Calculated properties

Compound  Case  Functional  Remark  d(Ge–Br) of the new bond in the product [Å]
(2×1)-reconstructed Ge(100) carrying one I on every dimer atom  etch step (*Ge)2(*GeI)GeI + Br(g) → (*Ge)2GeIBr + *GeI• (Br• breaking the Ge-Ge dimer bond), 1.28 nm² slab cell  r2SCAN+rVV10  a ligand bridges two atoms, which the equation doesn't show; its electronic state is in doubt  2.31